Relaxed structures from a DFT study of the reaction BCl3 → BCl2* + Cl* (dissociative adsorption) on bare Ta(110)

They can include metastable forms and reference structures, such as a clean host or a free molecule. Learned potentials proposed many of the starting structures, and made any amorphous part.

A slab (BCl3Ta64), relaxed in r2SCAN+rVV10 with the first 32 atoms held:
68
Lattice="11.4097 0 0 -3.8032 10.7572 0 0 0 22.5" pbc="T T F"
Ta 0.951 1.345 6
Ta 3.803 1.345 6
Ta 6.656 1.345 6
Ta 9.508 1.345 6
Ta 0 4.034 6
Ta 2.852 4.034 6
Ta 5.705 4.034 6
Ta 8.557 4.034 6
Ta -0.951 6.723 6
Ta 1.902 6.723 6
Ta 4.754 6.723 6
Ta 7.606 6.723 6
Ta -1.902 9.412 6
Ta 0.951 9.412 6
Ta 3.803 9.412 6
Ta 6.656 9.412 6
Ta 0 0 8.329
Ta 2.852 0 8.329
Ta 5.705 0 8.329
Ta 8.557 0 8.329
Ta -0.951 2.689 8.329
Ta 1.902 2.689 8.329
Ta 4.754 2.689 8.329
Ta 7.606 2.689 8.329
Ta -1.902 5.379 8.329
Ta 0.951 5.379 8.329
Ta 3.803 5.379 8.329
Ta 6.656 5.379 8.329
Ta -2.852 8.068 8.329
Ta 0 8.068 8.329
Ta 2.852 8.068 8.329
Ta 5.705 8.068 8.329
Ta 0.955 1.337 10.639
Ta 6.663 1.344 10.63
Ta 9.511 1.343 10.63
Ta 2.84 4.041 10.649
Ta 8.56 4.027 10.631
Ta -0.941 6.716 10.648
Ta 4.743 6.733 10.65
Ta 0.961 9.406 10.648
Ta 6.664 9.412 10.638
Ta 3.804 1.342 10.656
Ta 0.005 4.042 10.657
Ta 5.695 4.041 10.653
Ta 1.887 6.734 10.694
Ta 7.609 6.723 10.656
Ta -1.895 9.409 10.664
Ta 3.797 9.405 10.657
Ta -1.89 5.362 12.844
Ta 3.833 5.358 12.838
Ta 1.921 10.754 12.842
Ta 2.806 0.046 12.895
Ta 11.397 0.009 12.897
Ta -0.939 2.687 12.852
Ta 1.917 2.665 12.865
Ta 4.787 2.67 12.895
Ta 7.618 2.682 12.88
Ta 6.686 5.355 12.895
Ta 5.733 8.061 12.865
Ta 8.497 8.096 12.892
Ta 4.76 10.747 12.852
Ta 0.027 8.049 12.978
Ta 0.933 5.367 13.115
Ta 2.858 8.091 13.113
B 1.212 7.212 14.928
Cl -0.256 8.25 15.54
Cl 1.032 5.464 15.64
Cl 2.797 7.97 15.639

A slab (BCl3Ta64), relaxed in r2SCAN+rVV10 with the first 32 atoms held:
68
Lattice="11.4097 0 0 -3.8032 10.7572 0 0 0 22.5" pbc="T T F"
Ta 0.951 1.345 6
Ta 3.803 1.345 6
Ta 6.656 1.345 6
Ta 9.508 1.345 6
Ta 0 4.034 6
Ta 2.852 4.034 6
Ta 5.705 4.034 6
Ta 8.557 4.034 6
Ta -0.951 6.723 6
Ta 1.902 6.723 6
Ta 4.754 6.723 6
Ta 7.606 6.723 6
Ta -1.902 9.412 6
Ta 0.951 9.412 6
Ta 3.803 9.412 6
Ta 6.656 9.412 6
Ta 0 0 8.329
Ta 2.852 0 8.329
Ta 5.705 0 8.329
Ta 8.557 0 8.329
Ta -0.951 2.689 8.329
Ta 1.902 2.689 8.329
Ta 4.754 2.689 8.329
Ta 7.606 2.689 8.329
Ta -1.902 5.379 8.329
Ta 0.951 5.379 8.329
Ta 3.803 5.379 8.329
Ta 6.656 5.379 8.329
Ta -2.852 8.068 8.329
Ta 0 8.068 8.329
Ta 2.852 8.068 8.329
Ta 5.705 8.068 8.329
Ta 0.959 1.344 10.639
Ta 6.666 1.337 10.648
Ta 0.002 4.033 10.63
Ta 2.856 4.027 10.639
Ta 8.564 4.033 10.63
Ta -0.948 6.717 10.63
Ta 4.742 6.73 10.649
Ta 0.961 9.405 10.648
Ta 6.645 9.422 10.649
Ta 3.809 1.34 10.665
Ta 9.502 1.337 10.657
Ta 5.706 4.032 10.656
Ta 1.907 6.732 10.657
Ta 7.597 6.73 10.653
Ta -1.9 9.412 10.657
Ta 3.789 9.422 10.694
Ta 7.627 2.684 12.843
Ta 0.012 8.05 12.843
Ta 5.735 8.047 12.836
Ta 2.792 0.028 12.893
Ta -0.947 2.679 12.852
Ta 1.889 2.698 12.898
Ta 4.707 2.737 12.893
Ta -1.89 5.37 12.881
Ta 0.962 5.378 12.852
Ta 3.818 5.353 12.865
Ta 6.689 5.358 12.895
Ta -2.822 8.043 12.895
Ta -3.775 10.751 12.865
Ta 1.932 10.735 12.971
Ta 8.563 0.021 13.115
Ta 2.835 8.056 13.115
B 3.109 9.903 14.926
Cl 5.442 0.185 15.535
Cl 2.924 8.157 15.639
Cl 4.694 10.659 15.639

A slab (BCl3Ta64), relaxed in r2SCAN+rVV10 with the first 32 atoms held:
68
Lattice="11.4097 0 0 -3.8032 10.7572 0 0 0 22.5" pbc="T T F"
Ta 0.951 1.345 6
Ta 3.803 1.345 6
Ta 6.656 1.345 6
Ta 9.508 1.345 6
Ta 0 4.034 6
Ta 2.852 4.034 6
Ta 5.705 4.034 6
Ta 8.557 4.034 6
Ta -0.951 6.723 6
Ta 1.902 6.723 6
Ta 4.754 6.723 6
Ta 7.606 6.723 6
Ta -1.902 9.412 6
Ta 0.951 9.412 6
Ta 3.803 9.412 6
Ta 6.656 9.412 6
Ta 0 0 8.329
Ta 2.852 0 8.329
Ta 5.705 0 8.329
Ta 8.557 0 8.329
Ta -0.951 2.689 8.329
Ta 1.902 2.689 8.329
Ta 4.754 2.689 8.329
Ta 7.606 2.689 8.329
Ta -1.902 5.379 8.329
Ta 0.951 5.379 8.329
Ta 3.803 5.379 8.329
Ta 6.656 5.379 8.329
Ta -2.852 8.068 8.329
Ta 0 8.068 8.329
Ta 2.852 8.068 8.329
Ta 5.705 8.068 8.329
Ta 0.946 1.319 10.625
Ta 3.807 1.349 10.648
Ta 9.512 1.345 10.616
Ta 6.663 1.366 10.624
Ta -0.033 3.968 10.563
Ta 5.709 4.036 10.649
Ta 8.547 4.024 10.629
Ta 7.613 6.712 10.621
Ta -1.905 9.406 10.627
Ta 6.678 9.417 10.623
Ta 3.849 9.472 10.565
Ta 2.835 4.036 10.713
Ta -0.943 6.706 10.663
Ta 1.902 6.722 10.737
Ta 4.748 6.743 10.713
Ta 0.964 9.413 10.715
Ta 0.726 5.132 12.841
Ta 8.534 8.067 12.834
Ta 3.044 8.357 12.809
Ta 2.758 0.022 12.878
Ta 8.627 0.042 12.901
Ta 4.858 2.645 12.875
Ta 10.452 2.617 12.899
Ta 7.636 2.67 12.901
Ta 6.77 5.325 12.9
Ta 9.446 5.377 12.896
Ta 7.593 10.754 12.896
Ta 5.711 0.119 12.977
Ta 1.89 2.586 12.982
Ta 0.029 7.986 13.008
Ta 5.802 8.099 12.985
Ta 3.663 5.486 13.059
B 1.87 6.762 13.62
Cl 3.389 3.545 14.785
Cl 5.389 6.345 14.794
Cl 0.447 9.863 14.768

A slab (BCl3Ta64), relaxed in r2SCAN+rVV10 with the first 32 atoms held:
68
Lattice="11.4097 0 0 -3.8032 10.7572 0 0 0 22.5" pbc="T T F"
Ta 0.951 1.345 6
Ta 3.803 1.345 6
Ta 6.656 1.345 6
Ta 9.508 1.345 6
Ta 0 4.034 6
Ta 2.852 4.034 6
Ta 5.705 4.034 6
Ta 8.557 4.034 6
Ta -0.951 6.723 6
Ta 1.902 6.723 6
Ta 4.754 6.723 6
Ta 7.606 6.723 6
Ta -1.902 9.412 6
Ta 0.951 9.412 6
Ta 3.803 9.412 6
Ta 6.656 9.412 6
Ta 0 0 8.329
Ta 2.852 0 8.329
Ta 5.705 0 8.329
Ta 8.557 0 8.329
Ta -0.951 2.689 8.329
Ta 1.902 2.689 8.329
Ta 4.754 2.689 8.329
Ta 7.606 2.689 8.329
Ta -1.902 5.379 8.329
Ta 0.951 5.379 8.329
Ta 3.803 5.379 8.329
Ta 6.656 5.379 8.329
Ta -2.852 8.068 8.329
Ta 0 8.068 8.329
Ta 2.852 8.068 8.329
Ta 5.705 8.068 8.329
Ta 0.95 1.345 10.625
Ta 3.81 1.335 10.645
Ta 6.663 1.349 10.638
Ta 9.505 1.353 10.621
Ta -0.01 4.032 10.621
Ta 5.698 4.039 10.649
Ta -0.954 6.715 10.639
Ta 7.602 6.727 10.646
Ta -1.889 9.413 10.645
Ta 2.854 4.037 10.655
Ta 8.544 4.042 10.652
Ta 1.917 6.712 10.658
Ta 4.762 6.717 10.683
Ta 0.969 9.4 10.698
Ta 3.819 9.398 10.663
Ta 6.658 9.407 10.655
Ta 8.576 0.029 12.842
Ta 0.927 5.353 12.84
Ta 0.006 0.024 12.854
Ta 2.824 0.023 12.872
Ta 5.745 0.063 12.948
Ta 1.878 2.679 12.853
Ta 4.771 2.653 12.859
Ta 7.617 2.666 12.895
Ta 10.455 2.691 12.873
Ta -1.882 5.374 12.896
Ta 6.655 5.381 12.876
Ta -0.044 8.012 12.947
Ta 2.938 7.996 12.93
Ta -2.815 8.066 12.858
Ta 3.793 5.348 13.056
Ta 5.745 8.077 13.054
B 4.71 6.746 14.628
Cl 1.4 9.101 14.754
Cl 3.95 5.4 15.665
Cl 5.586 8.011 15.667

A slab (BCl3Ta64), relaxed in r2SCAN+rVV10 with the first 32 atoms held:
68
Lattice="11.4097 0 0 -3.8032 10.7572 0 0 0 22.5" pbc="T T F"
Ta 0.951 1.345 6
Ta 3.803 1.345 6
Ta 6.656 1.345 6
Ta 9.508 1.345 6
Ta 0 4.034 6
Ta 2.852 4.034 6
Ta 5.705 4.034 6
Ta 8.557 4.034 6
Ta -0.951 6.723 6
Ta 1.902 6.723 6
Ta 4.754 6.723 6
Ta 7.606 6.723 6
Ta -1.902 9.412 6
Ta 0.951 9.412 6
Ta 3.803 9.412 6
Ta 6.656 9.412 6
Ta 0 0 8.329
Ta 2.852 0 8.329
Ta 5.705 0 8.329
Ta 8.557 0 8.329
Ta -0.951 2.689 8.329
Ta 1.902 2.689 8.329
Ta 4.754 2.689 8.329
Ta 7.606 2.689 8.329
Ta -1.902 5.379 8.329
Ta 0.951 5.379 8.329
Ta 3.803 5.379 8.329
Ta 6.656 5.379 8.329
Ta -2.852 8.068 8.329
Ta 0 8.068 8.329
Ta 2.852 8.068 8.329
Ta 5.705 8.068 8.329
Ta 9.5 1.348 10.629
Ta 0.933 1.358 10.642
Ta 3.791 1.36 10.644
Ta -0.006 4.041 10.629
Ta 2.845 4.028 10.62
Ta 5.718 4.029 10.649
Ta 8.567 4.027 10.648
Ta 1.902 6.719 10.643
Ta 7.616 6.713 10.649
Ta -1.92 9.419 10.644
Ta 3.808 9.413 10.643
Ta 6.659 9.422 10.62
Ta 6.657 1.327 10.656
Ta -0.934 6.728 10.656
Ta 4.768 6.714 10.682
Ta 0.945 9.417 10.712
Ta 11.359 0.031 12.882
Ta 2.739 0.081 12.864
Ta 1.856 2.728 12.882
Ta 4.73 2.707 12.851
Ta 7.612 2.663 12.888
Ta 10.432 2.709 12.874
Ta 3.792 5.276 12.925
Ta 6.713 5.338 12.915
Ta -1.875 5.382 12.888
Ta 0.968 5.38 12.875
Ta 2.852 8.069 12.907
Ta 5.798 8.113 12.925
Ta 8.532 8.085 12.851
Ta 4.76 10.74 12.875
Ta 0.018 8.024 12.98
Ta 1.95 10.754 12.983
Cl 5.043 6.519 14.725
B 1.741 8.852 14.668
Cl 0.115 10.006 14.921
Cl 2.32 8.431 16.294
